Simulation summary

formula	case	functional	remark	reverse barrier (from the adsorbed products) [eV]
(110)-oriented silicon in which every top surface atom carries one H atom	etch step (*Si)SiF3 + HF(g) → *SiH + SiF4(g) (HF breaking the last Si-Si back bond; once the site has reacted with 2 HF), periodic slab with a lateral area of 1.25 nm²	rev-vdW-DF2//r2SCAN+rVV10	r2SCAN+rVV10 missed its lab check on barriers; may include the relief of strain in an etched pit	4.02